crystal & space group & case & functional & remark & result \\
\hline
monoclinic HfO2 & P21/c & Fe_Hf, net spin 4 μB at charge 0 and 5 μB at charge -1 & HISS + one-dimensional multiphonon theory with HSE06 coupling & the spin is unsure; the host also self-traps holes; near or past the s-wave limit, so it only shows fast capture; such values missed their lab check badly, and real capture can be far faster & direct multiphonon hole capture cross-section at room temperature, charge state -1 4.6e-14 cm² \\
4H-SiC & - & C_i, net spin 1 μB at charge +1 and 2 μB at charge 0 & HISS + one-dimensional multiphonon theory with HSE06 coupling & the spin is unsure; from an extrapolated curve; other routes probably dominate; such values missed their lab check badly, and real capture can be far faster & direct multiphonon electron capture cross-section at room temperature, charge state +1 6.7e-20 cm² \\
β-Si3N4 & - & Pt_i, net spin 1 μB at charge +1 and 0 μB at charge 0 & HISS + one-dimensional multiphonon theory with HSE06 coupling & the carrier changes its orbital on the way; one vibration describes it poorly; from an extrapolated curve; other routes probably dominate; depends on where the coupling is taken; such values missed their lab check badly, and real capture can be far faster & direct multiphonon hole capture cross-section at room temperature, charge state 0 4.7e-22 cm² \\
wurtzite GaN & P63mc & O_i, net spin 1 μB at charge +1 and 0 μB at charge 0 & HISS + one-dimensional multiphonon theory with HSE06 coupling & the same atoms are lower as another defect; from an extrapolated curve; such values missed their lab check badly, and real capture can be far faster & direct multiphonon hole capture cross-section at room temperature, charge state 0 3.6e-15 cm² \\